Calculated properties

Crystal  Space group  System  Functional  Remark  Result
TiLaP2O8  C2  Cl atom occupying an O lattice site (Cl_O) (site 4 of 4), sublattice concentration 1/32  DFT (PBEsol)  -  M_tot per cell 5 μB; max. atomic spin moment m_s 0.942 μB
Cd4Zn2S5Te  Cm  neutral Cd vacancy (site 2 of 4), 24-atom cell  r2SCAN meta-GGA  doubtful: the moment doesn't fit the electron count, so bands are partly filled on this k-mesh  M_tot per cell 1.049 μB; max. atomic spin moment m_s 0.192 μB
AgRh3Ca2O8  R3m  neutral vacancy on the Ca sublattice (V_Ca) (6-fold site), simulation box of 56 atoms  r2SCAN meta-GGA  -  M_tot per cell 2 μB
ZnMgSe2  P3m1  Sb atom occupying a Se lattice site (Sb_Se) (next to 1 Mg and 3 Zn), sublattice concentration 1/18  WC  doubtful: the moment doesn't fit the electron count, so bands are partly filled on this k-mesh  M_tot per cell 0.610 μB; max. atomic spin moment m_s 0.115 μB